Calculated properties

Compound; System; Method; Remark; Encounter complex energy relative to the infinitely separated molecule and glass [eV]
amorphous Ga2O3; reaction Ga-O + HF → Ga-F + H-O of one molecule with one Ga-O bond, at one 1.84 Å bond picked as typical, with the attacked Ga bonded to 5 O, and the leaving O to 3 Ga at angles of 99° and 129° to the bond; r²SCAN+rVV10; "not checked against measurements; a learned potential made the glass; other bonds change too; the search is unsure in glasses with a metal"; -0.79